Computed values

| Compound | System | Theory | Remark | Shortest bond from adsorbed Ru to substrate Ru [Å] |
|---|---|---|---|---|
| (benzene)(1,3-cyclohexadiene)ruthenium adsorbed on bare Ru(0001) | coverage 0.99 per nm², intact | vdW-DF2 | partly dissociated, with a bond stretched by over 18%; at best metastable, as a reacted form is lower in r2SCAN+rVV10 | 2.40 |